First-principles data

We ran the relaxation of a second structure type (r2SCAN) on LiBr (F-43m) and found that its change in DFT band gap on transformation to the rock-salt structure is 0.22 eV and its ΔV/V0 (original phase → B1) is -17.7 %.
We ran the relaxation of a second structure type (r2SCAN+rVV10) on LiAt (P6_3mc) and found that its change in DFT band gap on transformation to the rock-salt structure is -0.20 eV and its ΔV/V0 (original phase → B1) is -17.1 %.
When zinc-blende GeSi (F-43m) is calculated with the relaxation of a second structure type (r2SCAN), the change in DFT band gap on transformation to the rock-salt structure is -0.78 eV and the ΔV/V0 (original phase → B1) is -17.3 %.
We ran the relaxation of a second structure type (r2SCAN+rVV10) on wurtzite MgTe and found that its change in DFT band gap on transformation to the rock-salt structure is -2.17 eV and its ΔV/V0 (original phase → B1) is -22.2 %.